Computed values

- Ge-doped (11-23)[1-100] symmetric tilt GB in hcp Ru, one solute per 0.83 nm² of boundary area: DFT (r2SCAN) (remark: not checked against measurements; the host has moments that may be an artifact) free-surface segregation energy from a substitutional site in bulk Ru (negative if bound) (solute at its most stable site on either fracture surface) -2.52 eV
- vanadium at the coincidence-lattice interface of ruthenium (0001) with the titanium-terminated (111) face of TiN, areal solute density 1/1.01 nm⁻², commensurate 16:13 surface cells, θ = 13.9°, ε(TiN) = 0.3%, 0.3%: DFT (r2SCAN) (remark: not checked against measurements; an idealized interface, with no sites tried inside the TiN; the conductor would break within itself first) free-surface segregation energy from a substitutional site in bulk Ru (negative if bound) (solute on the TiN fracture surface) 1.39 eV
- nickel at the coincidence-lattice interface between Ru(0001) and the Si-terminated (111) face of cubic 3C-SiC, areal solute density 1/0.76 nm⁻², commensurate 4:3 surface cells, θ = 30°, ε(SiC) = 1.4%, 1.4%: DFT (r2SCAN) (remark: not checked against measurements; an idealized interface, with no sites tried inside the SiC; includes a transfer of charge that parted faces wouldn't have) free-surface segregation energy from a substitutional site in bulk Ru (negative if bound) (solute on the SiC fracture surface) -0.24 eV